Calculations on La2Pd2Pt4P (I4/mmm) with r2SCAN yield a principal component of the electric field gradient at the lanthanum site of -3.99 ×10²¹ V/m², a lanthanum electric field gradient (EFG) asymmetry parameter of 0.00, an absolute value of the nuclear quadrupole coupling constant of lanthanum of 19.9 MHz, a frequency of the uppermost La NQR line of 4.26 MHz, a principal component of the electric field gradient at the phosphorus site of -1.06 ×10²¹ V/m² and a phosphorus electric field gradient (EFG) asymmetry parameter of 0.00.
With r2SCAN, we obtain for ScCu4Au (F-43m) a principal component of the electric field gradient at the scandium site of 0.00 ×10²¹ V/m², a principal component of the electric field gradient at the copper site of -3.67 ×10²¹ V/m², a copper electric field gradient (EFG) asymmetry parameter of 0.00, an absolute value of the nuclear quadrupole coupling constant of copper of 19.5 MHz, a frequency of the uppermost Cu NQR line of 9.76 MHz and a principal component of the electric field gradient at the gold site of 0.00 ×10²¹ V/m².
Calculations on Na3PaZr2Se6 (P-1) with r2SCAN yield a principal component of the electric field gradient at the zirconium site of -1.86 ×10²¹ V/m², a zirconium electric field gradient (EFG) asymmetry parameter of 0.31, an absolute value of the nuclear quadrupole coupling constant of zirconium of 7.91 MHz and a frequency of the uppermost Zr NQR line of 2.33 MHz.
With r2SCAN, we obtain for Ba3RhAg (P21/m) a principal component of the electric field gradient at the rhodium site of 1.97 ×10²¹ V/m², a rhodium electric field gradient (EFG) asymmetry parameter of 0.62, a principal component of the electric field gradient at the silver site of -4.77 ×10²¹ V/m² and a silver electric field gradient (EFG) asymmetry parameter of 0.91.
With r2SCAN, we obtain for CaIr2Zn2B (P4/mmm) a principal component of the electric field gradient at the calcium site of -1.42 ×10²¹ V/m², a calcium electric field gradient (EFG) asymmetry parameter of 0.00, an absolute value of the nuclear quadrupole coupling constant of calcium of 1.40 MHz, a frequency of the uppermost Ca NQR line of 0.300 MHz, a principal component of the electric field gradient at the zinc site of -6.20 ×10²¹ V/m² and a zinc electric field gradient (EFG) asymmetry parameter of 0.00.
Calculations on BaTaSe3 (P21/c) with r2SCAN+rVV10 yield a principal component of the electric field gradient at the barium site of 8.85 ×10²¹ V/m², a barium electric field gradient (EFG) asymmetry parameter of 0.84, an absolute value of the nuclear quadrupole coupling constant of barium of 50.5 MHz, a frequency of the uppermost Ba NQR line of 28.1 MHz, a principal component of the electric field gradient at the tantalum site of -12.7 ×10²¹ V/m² and a tantalum electric field gradient (EFG) asymmetry parameter of 0.85.
With r2SCAN, we obtain for Cu6AlSn (Pmm2) a principal component of the electric field gradient at the aluminum site of 0.40 ×10²¹ V/m², an aluminum electric field gradient (EFG) asymmetry parameter of 0.69, an absolute value of the nuclear quadrupole coupling constant of aluminum of 1.43 MHz, a frequency of the uppermost Al NQR line of 0.399 MHz, a principal component of the electric field gradient at the tin site of -1.71 ×10²¹ V/m² and a tin electric field gradient (EFG) asymmetry parameter of 0.63.
Calculations on CoMnCrO4 (P4122) with r2SCAN+U yield a principal component of the electric field gradient at the cobalt site of -1.76 ×10²¹ V/m², a cobalt electric field gradient (EFG) asymmetry parameter of 0.52, an absolute value of the nuclear quadrupole coupling constant of cobalt of 17.9 MHz, a frequency of the uppermost Co NQR line of 3.72 MHz, a principal component of the electric field gradient at the manganese site of -5.25 ×10²¹ V/m² and a manganese electric field gradient (EFG) asymmetry parameter of 0.37.
With r2SCAN+rVV10, we obtain for C9H12OS5 (P-1) a principal component of the electric field gradient at the oxygen site of -19.0 ×10²¹ V/m², an oxygen electric field gradient (EFG) asymmetry parameter of 0.92, an absolute value of the nuclear quadrupole coupling constant of oxygen of 11.7 MHz and a frequency of the uppermost O NQR line of 3.15 MHz.
With r2SCAN, we obtain for WMnRhIr (Pmmm) a principal component of the electric field gradient at the rhodium site of 3.01 ×10²¹ V/m² and a rhodium electric field gradient (EFG) asymmetry parameter of 0.21.
Calculations on Y2Co5Ni12 (R-3m) with r2SCAN yield a principal component of the electric field gradient at the yttrium site of 3.21 ×10²¹ V/m² and an yttrium electric field gradient (EFG) asymmetry parameter of 0.00.
With r2SCAN, we obtain for CsH3 (Cmcm) a principal component of the electric field gradient at the cesium site of -3.97 ×10²¹ V/m², a cesium electric field gradient (EFG) asymmetry parameter of 0.94, an absolute value of the nuclear quadrupole coupling constant of cesium of 0.329 MHz and a frequency of the uppermost Cs NQR line of 0.064 MHz.
With r2SCAN, we obtain for La5MgIn4 (P4/mmm) a principal component of the electric field gradient at the magnesium site of 0.84 ×10²¹ V/m², a magnesium electric field gradient (EFG) asymmetry parameter of 0.00, an absolute value of the nuclear quadrupole coupling constant of magnesium of 4.05 MHz and a frequency of the uppermost Mg NQR line of 1.21 MHz.
With r2SCAN, we obtain for ScTaNb2C4 (P2/m) a principal component of the electric field gradient at the scandium site of 0.28 ×10²¹ V/m², a scandium electric field gradient (EFG) asymmetry parameter of 0.50, an absolute value of the nuclear quadrupole coupling constant of scandium of 1.51 MHz, a frequency of the uppermost Sc NQR line of 0.316 MHz, a principal component of the electric field gradient at the tantalum site of -5.88 ×10²¹ V/m² and a tantalum electric field gradient (EFG) asymmetry parameter of 0.39.
With r2SCAN, we obtain for Sr2Au3In2 (Cmcm) a principal component of the electric field gradient at the indium site of 6.97 ×10²¹ V/m², an indium electric field gradient (EFG) asymmetry parameter of 0.57, an absolute value of the nuclear quadrupole coupling constant of indium of 130 MHz and a frequency of the uppermost In NQR line of 21.1 MHz.
With r2SCAN, we obtain for Rb2Zr(IO3)6 (R-3) a principal component of the electric field gradient at the rubidium site of 3.26 ×10²¹ V/m², a rubidium electric field gradient (EFG) asymmetry parameter of 0.00, an absolute value of the nuclear quadrupole coupling constant of rubidium of 10.5 MHz, a frequency of the uppermost Rb NQR line of 5.26 MHz, a principal component of the electric field gradient at the zirconium site of -0.51 ×10²¹ V/m² and a zirconium electric field gradient (EFG) asymmetry parameter of 0.00.